Calculated properties

Task: estimate the DFT-PBE result for InB2N3 (P3m1).
Answer: volume 9 Å³ per atom

Q: What does PET-OMat-S (machine-learned potential) give for MnPtAs (F-43m)?
A: The volume is 18 Å³ per atom.